DFT results

## bare rutile TiO2(110)
r2SCAN+rVV10 results
remark: a thin slab's edges, which may be those of its other face
EC relative to E_vac: -5.30 eV